First-principles data

At the hybrid DFT (HSE06) level, tetragonal ordered W0.5Mo0.5(100) surface (P4/nmm) (8.9 Å film) (remark: doubtful) shows an electronic density of states near the Fermi level (within about 0.2 eV) of 0.648 states/eV per atom. At the SevenNet-l3i5 (machine-learned potential) level, the V_{Cu}[0] defect in monoclinic Cu2CdSnS3Se (Cm) (32-atom cell, from the pure elements) shows an energy of formation of 0.61 eV. According to MACE-MPA-0 (machine-learned potential), tetragonal HfTiCu3(100) surface (P4/nmm) (6.3 Å film) has a surface energy per unit area of 1.85 J m⁻². According to hybrid DFT (HSE06), the Se_{P} defect in rhombohedral ordered In0.75Ga0.25P0.25Sb0.75 (R3m) (1 in 4) has an electronic density of states near the Fermi level (within about 0.4 eV) of 0.107 states/eV per atom. According to DFT (r2SCAN), tetragonal In3Sn (I4/mmm) (remark: doubtful) has an electronic density of states near the Fermi level (within about 0.4 eV) of 0.384 states/eV per atom. At the DFT-PBEsol level, the Ti_{Hf} defect (next to 1 Hf, 12 Mn and 3 Nb) in trigonal Hf3NbMn8 (P3m1) (1 in 9) (remark: doubtful) shows a net spin magnetization integrated over the cell of 6.277 μ_B. According to HSE12, monoclinic Ca2CuF8 (C2/m) has a calculated E_gap of 1.55 eV. At the DFT (r2SCAN) level, Y substituting for V in CV2 (P-3m1) (1 in 18) shows an electronic density of states near the Fermi level (within about 0.4 eV) of 0.610 states/eV per atom.